Calculated properties

r2SCAN+U predicts that Re<sub>2</sub>TiBa<sub>3</sub>O<sub>9</sub> [Amm2] has a net moment of 0.0 μB/atom.